Simulation summary

Formula; Symmetry; Theory; Result
C13H16O4; P-1, No. 2; r2SCAN+rVV10; "nearest neighbours (H–O) 0.98 Å; nearest neighbours (C–H) 1.08 Å; nearest neighbours (C–O) 1.22 Å; nearest neighbours (C–C) 1.33 Å"
Rb2NiSb2; Cmcm; r2SCAN+rVV10; "nearest neighbours (Ni–Sb) 2.52 Å; nearest neighbours (Rb–Ni) 3.25 Å; nearest neighbours (Rb–Sb) 3.69 Å"
C6H8FNO2; P41; r2SCAN+rVV10; "nearest neighbours (H–N) 1.02 Å; nearest neighbours (C–H) 1.08 Å; nearest neighbours (C–F) 1.42 Å; nearest neighbours (C–O) 1.42 Å"
CsGa(SeO4)2; C2/m, No. 12; r2SCAN; "nearest neighbours (Se–O) 1.61 Å; nearest neighbours (Ga–O) 1.94 Å; nearest neighbours (Cs–O) 3.12 Å"
CeCd3; Fm-3m, No. 225; r2SCAN; "nearest neighbours (Cd–Cd) 3.16 Å; nearest neighbours (Ce–Cd) 3.16 Å"
TaMnRh2; I4/mmm, No. 139; r2SCAN; "nearest neighbours (Mn–Rh) 2.70 Å; nearest neighbours (Ta–Rh) 2.70 Å"
La2Nb3O8S2; Pnnm; r2SCAN; "nearest neighbours (Nb–O) 1.82 Å; nearest neighbours (Nb–S) 2.45 Å; nearest neighbours (La–O) 2.48 Å"
KLiCuI3; P21/m, No. 11; r2SCAN+rVV10; "nearest neighbours (Cu–I) 2.59 Å; nearest neighbours (Li–I) 2.84 Å; nearest neighbours (K–I) 3.43 Å"
La4Mg3Fe; P4/mmm; r2SCAN; "nearest neighbours (La–Fe) 3.21 Å; nearest neighbours (La–Mg) 3.43 Å"
TmRhB4; Pbam, No. 55; r2SCAN; "nearest neighbours (B–B) 1.72 Å; nearest neighbours (Rh–B) 2.23 Å; nearest neighbours (Tm–B) 2.60 Å"
Y2InSn3; Cmmm, No. 65; r2SCAN; "nearest neighbours (Sn–Sn) 3.07 Å; nearest neighbours (In–Sn) 3.17 Å; nearest neighbours (Y–Sn) 3.17 Å"
Ra2PmRuO6; Fm-3m; r2SCAN; "nearest neighbours (Ru–O) 1.96 Å; nearest neighbours (Pm–O) 2.31 Å; nearest neighbours (Ra–O) 3.03 Å"
Np6PuO12; P-1, No. 2; r2SCAN+U; "nearest neighbours (Np–O) 2.26 Å; nearest neighbours (Pu–O) 2.32 Å"
LiMn2S4; P2/m, No. 10; r2SCAN; "nearest neighbours (Mn–S) 2.35 Å; nearest neighbours (Li–S) 2.55 Å"
YNi6Ga6; Immm, No. 71; r2SCAN; "nearest neighbours (Ni–Ga) 2.45 Å; nearest neighbours (Ni–Ni) 2.48 Å; nearest neighbours (Ga–Ga) 2.56 Å; nearest neighbours (Y–Ga) 2.81 Å"
CdGa2Te2Se2; C2, No. 5; r2SCAN+rVV10; "nearest neighbours (Ga–Se) 2.43 Å; nearest neighbours (Ga–Te) 2.61 Å; nearest neighbours (Cd–Se) 2.67 Å"
MnSn2TeO8; Cmmm, No. 65; r2SCAN+U; "nearest neighbours (Te–O) 1.92 Å; nearest neighbours (Sn–O) 2.03 Å; nearest neighbours (Mn–O) 2.05 Å"
V5RuGa2; P-4m2, No. 115; r2SCAN; "nearest neighbours (V–V) 2.35 Å; nearest neighbours (V–Ru) 2.40 Å; nearest neighbours (V–Ga) 2.63 Å"
CaEu3Nb2O9; P-3m1; r2SCAN; "nearest neighbours (Nb–O) 1.88 Å; nearest neighbours (Ca–O) 2.24 Å; nearest neighbours (Eu–O) 2.62 Å"
Hf2FeAu; P4/mmm, No. 123; r2SCAN; "nearest neighbours (Hf–Fe) 2.75 Å; nearest neighbours (Hf–Au) 2.95 Å"
Sc3Ni4Sn2Si2; Immm, No. 71; r2SCAN; "nearest neighbours (Ni–Si) 2.38 Å; nearest neighbours (Ni–Sn) 2.60 Å; nearest neighbours (Sc–Ni) 2.67 Å; nearest neighbours (Sc–Sn) 2.78 Å"
Rh2PdIn3; P4/mmm, No. 123; r2SCAN; "nearest neighbours (Rh–In) 2.78 Å; nearest neighbours (Pd–In) 2.83 Å"
C15H17Br2FeN2O3; P-1, No. 2; r2SCAN+rVV10; "nearest neighbours (N–H) 1.03 Å; nearest neighbours (H–C) 1.08 Å; nearest neighbours (C–O) 1.31 Å; nearest neighbours (N–C) 1.34 Å; nearest neighbours (C–C) 1.38 Å; nearest neighbours (C–Br) 1.90 Å"
HgGeBr2; R3m, No. 160; r2SCAN+rVV10; "nearest neighbours (Ge–Br) 2.80 Å; nearest neighbours (Hg–Br) 3.73 Å"